Calculated properties

compound, system, theory, remark, thermochemical threshold energy at 0 K [eV]
gas-phase dissociative electron attachment e⁻ + In(tBu)3 → In(tBu)2 + tBu⁻, -, PBE0-D3(BJ)//ωB97X-D3(BJ), not checked against measurements, 2.13
the gas-phase dissociative electron attachment e⁻ + SnBrI3 → SnI3⁻ + Br, -, PBE0-D3(BJ)//ωB97X-D3(BJ), not checked against measurements, -0.97
gas-phase ion-pair formation e⁻ + AlF3(NCMe) → AlF2(NCMe)⁺ + F⁻ + e⁻, NCMe: acetonitrile, CCSD(T)//ωB97X-D3(BJ), not checked against measurements, 9.70
the gas-phase dissociative electron attachment e⁻ + InMe(NMe2) → In(NMe2) + CH3⁻, -, r²SCAN-D4//ωB97X-D3(BJ), not checked against measurements, 0.88
gas-phase dissociative ionization e⁻ + tmeda → (CH3)2NCH2CH2N(CH2)CH3⁺ + H + 2 e⁻, parent molecule: tetramethylethylenediamine, CCSD(T)//ωB97X-D3(BJ), -, 8.98
gas-phase dissociative electron attachment e⁻ + ZnMeI → ZnI + CH3⁻, -, ωB97M-V//ωB97X-D3(BJ), not checked against measurements, 3.03
gas-phase ion-pair formation e⁻ + Se(SiMe3)F → Se(SiMe3)⁺ + F⁻ + e⁻, -, CCSD(T)//ωB97X-D3(BJ), not checked against measurements, 8.44
gas-phase ion-pair formation e⁻ + BMe2(NMe3) → BMe2⁻ + NMe3⁺ + e⁻, -, ωB97M-V//ωB97X-D3(BJ), not checked against measurements, 8.67